MgPbO3 in R-3, at 5 GPa
functional: r2SCAN+D3(BJ)
remark: doubtful: it includes the strain energy of another functional's geometry
enthalpy difference with respect to the R3c structure: 27.91 meV atom⁻¹